Computed values

Sr2LuO3F (P4/nmm)
functional: CAM-B3LYP
calculated Eg^dir: 7.600 eV